{"compound": "cadmium aluminum gallium sulfide Cd2Al3GaS8", "space_group": "C2, monoclinic", "method": "WC", "remark": "doubtful: it includes the strain energy of another functional's geometry", "CdGa2S4–CdAl2S4 mixing energy (I-4 endmembers as reference) [meV atom⁻¹]": 0.292}